Task: estimate the PET-MAD-S 1.6+D3(BJ) (machine-learned potential) result for PoSe2 [C2/m, monoclinic] (remark: without LO-TO splitting).
Answer: highest Γ-point phonon frequency 167 cm⁻¹

Task: estimate the r2SCAN meta-GGA result for BiLuO4 [C2/c, monoclinic] (remark: without LO-TO splitting).
Answer: highest Γ-point phonon frequency 642 cm⁻¹

Task: estimate the DFT (PBEsol) result for SnPb3STe3 [R3m, rhombohedral] (ε_[0001] = +2%, uniaxial) (remark: doubtful: differences from other cells or methods may come from unequal k-meshes, smearings or other settings; without LO-TO splitting).
Answer: highest Γ-point phonon frequency 181 cm⁻¹

Q: What does r2SCAN+D3(BJ)-ATM give for CsLiPdF6 [P312] (remark: without LO-TO splitting)?
A: The highest Γ-point phonon frequency is 609 cm⁻¹.